Calculated properties

At the PBE+D3(BJ) level, the (11-20) surface of Cd2SSe (space group P3m1) (8.6 Å film) (remark: doubtful: it includes the strain energy of another functional's geometry) shows a surface energy γ of 0.43 J/m^2.

Measurements on Zr (α (hcp), P63/mmc) find a mean surface energy of 1.9 J/m². According to PBE, the hcp Zr(0001) surface (12.9 Å thick layer) has a surface energy γ of 1.59 J/m^2.

According to PBEsol, the orthorhombic HfTaNbC3(010) surface (space group Imm2, No. 44) (4.5 Å thick layer) has a surface energy γ of 2.02 J/m^2.

According to revPBE, the orthorhombic Ta2O5(010) surface (space group Pmmn, No. 59) (19.7 Å thick layer) (remark: doubtful: it includes the strain energy of another functional's geometry) has a surface energy γ of 0.51 J/m^2.

According to PET-OMat-S+D3(BJ) (machine-learned potential), the rhombohedral ordered AlP0.6As0.4(11-20) surface (space group R3m, No. 160) (3.9 Å thick layer) has a surface energy γ of 0.88 J/m^2.

According to EAM (force field), the tetragonal TiCu2Al(110) surface (space group P4mm, No. 99) (4.1 Å thick layer) has a surface energy γ of 1.34 J/m^2.

According to PBE+D3(BJ), the orthorhombic In5P2As2Sb(100) surface (space group Imm2, No. 44) (8.7 Å thick layer) has a surface energy γ of 0.65 J/m^2.

According to PBEsol, the cubic LiAu3(111) surface (space group Pm-3m, No. 221) (9.2 Å thick layer) has a surface energy γ of 1.01 J/m^2.

At the PET-OMat-S+D3(BJ) (machine-learned potential) level, the rhombohedral BeCdSSe(11-20) surface (space group R3m, No. 160) (3.9 Å thick layer) shows a surface energy γ of 0.45 J/m^2.

According to r2SCAN, the (100) surface of LiGaO2 (space group Pna21) (8.1 Å film) has a surface energy γ of 1.50 J/m^2.

At the PET-OMat-S (machine-learned potential) level, the hexagonal La3Sc(0001) surface (space group P63/mmc, No. 194) (11.3 Å thick layer) shows a surface energy γ of 0.63 J/m^2.

At the PBE level, the (110) surface of behierite (BTaO4) (13.2 Å thick layer) (remark: doubtful: it includes the strain energy of another functional's geometry) shows a surface energy γ of 1.40 J/m^2.